Computed values

| compound | symmetry | case | method | electron work function [eV] |
|---|---|---|---|---|
| Ti₃W | Cmcm, orthorhombic | (001)-oriented surface, 4.4 Å slab | TM | 4.12 |